Computed values

PET-OMat-S (machine-learned potential) predicts that tetragonal Hg5Te7Zn2 (I-4m2) has a volume per atom of 34.7 Å³ per atom.
PET-MAD-S 1.6 (machine-learned potential) gives tetragonal Au2Bi2InSb (P-4m2) a volume per atom of 27.4 Å³ per atom.
rVV10 predicts that ZrTeS4 (P2/m) has a volume per atom of 24.3 Å³ per atom.
PET-OMat-S+D3(BJ) (machine-learned potential) predicts that monoclinic ordered SbSI0.75Cl0.25 (Cm) has a volume per atom of 29.3 Å³ per atom.